First-principles data

According to PBEsol, the (11-20) surface of hcp Al (P63/mmc) (10.0 Å film) has a N(E) within ~0.2 eV of EF of 0.453 states/eV per atom.
According to SCAN, the Mo(111) surface (4.5 Å thick film) (remark: doubtful) has a N(E) within ~0.2 eV of EF of 0.599 states/eV per atom.